Calculated properties

formula, space group, theory, average distance between Cd and its 4 nearest neighbours [Å]
ordered Mg0.4Cd0.4Zn0.2S, #8, r2SCAN meta-GGA, 2.538